Crystal; Symmetry; System; Theory; Remark; Result
(100)-oriented LaGa3Al surface; I4mm; 6.7 Å film; r²SCAN; doubtful; density of states within about 0.2 eV of the Fermi level 0.408 states/eV per atom
(001)-oriented PtSTe surface; P2_1/m; 13.4 Å film; HSE12+SOC; -; density of states within about 0.2 eV of the Fermi level 0.177 states/eV per atom
(11-20)-oriented CaYCu2Ge2 surface; P-3m1; 6.3 Å film; r2SCAN+SOC; -; density of states within about 0.2 eV of the Fermi level 0.654 states/eV per atom
(110)-oriented YSc2Ni3 surface; P4/mmm; 4.5 Å film; GGA-PBEsol; -; density of states within about 0.2 eV of the Fermi level 0.757 states/eV per atom
(001)-oriented Ta5W6Mo surface; Immm; 6.8 Å film; HSE; -; density of states within about 0.2 eV of the Fermi level 0.756 states/eV per atom
Nb6MoRu; I4/mmm; -; GGA-PBEsol; -; "density of states within about 0.2 eV of the Fermi level 0.631 states/eV per atom; shear modulus (Hill average) 84.19 GPa; Young's modulus (Hill average) 223.4 GPa; elastic constant C11 323.2 GPa; elastic constant C12 187.6 GPa; elastic constant C13 141.7 GPa"
(010)-oriented RhCoCuAl3 surface; Amm2; 8.3 Å film; LDA; -; density of states within about 0.2 eV of the Fermi level 0.417 states/eV per atom
TiV3; P4/nmm; -; OFR2; -; density of states within about 0.2 eV of the Fermi level 1.739 states/eV per atom
(11-20)-oriented Mg2YPd4Al surface; R-3m; 9.0 Å film; HISS; -; density of states within about 0.2 eV of the Fermi level 0.356 states/eV per atom
(100)-oriented TaNbPd surface; P4/nmm; 6.5 Å film; WC; -; density of states within about 0.2 eV of the Fermi level 1.217 states/eV per atom
WTaAs3; C2/m; (001) surface, 8.0 Å film; vdW-DF3-opt1; -; density of states within about 0.2 eV of the Fermi level 0.547 states/eV per atom
TaV2N; C2/m; (010) surface, 8.7 Å film; GGA-PBEsol; -; density of states within about 0.2 eV of the Fermi level 0.811 states/eV per atom